DFT results

1. Hf2Zr3Se10 [#12]: rVV10 E_f -1.30 eV/atom
2. PtPd2Cu [#63]: r²SCAN E_f -0.06 eV/atom
3. Ti8Mo4NiRh3 [Pm-3m]: MS-PBEl (remark: doubtful: it includes the strain energy of another functional's geometry) E_f -0.50 eV/atom
4. HfZrNb2Si2 [#107]: vdW-DF3-opt1 (remark: doubtful: it includes the strain energy of another functional's geometry) E_f -0.73 eV/atom
5. LuScMn2Ru2Si4 [C222]: optB88-vdW (remark: doubtful: it includes the strain energy of another functional's geometry) E_f -0.64 eV/atom
6. Mg3CdHgSeTe4 [#1]: PET-OMat-S+D3(BJ) (machine-learned potential) E_f -0.64 eV/atom
7. Nb3Ti5C8 [#160]: HSE06 E_f -0.91 eV/atom
8. CsRbOsO4 [#82]: OFR2 E_f -1.36 eV/atom
9. WInO4 [#14]: r²SCAN E_f -2.02 eV/atom
10. Pd13Si2 [P-1]: MACE-MPA-0 (machine-learned potential) E_f -0.30 eV/atom
11. HfW2RuO8 [#35]: r²SCAN+rVV10 E_f -2.30 eV/atom
12. Cr3MnO8 [#8]: r²SCAN+rVV10 E_f -2.07 eV/atom